We ran r2SCAN molecular dynamics on the N knock-on in Si2N2O (disilicon dinitride oxide) (Si2N2O-type structure (a > b > c), 3 Si neighbours, 200 atoms, 0 K, knock-on launched ≈3° from one of its bond directions, towards that neighbour, 3° off the nearest bonded-neighbour direction, 167° to the c axis, 0.1 Å impact parameter with the Si atom 1.7 Å ahead, single 74 eV recoil) and found that its potential energy relative to the perfect crystal at 291.66 fs is 30.16 eV and its potential energy relative to the perfect crystal at 437.78 fs is 23.05 eV.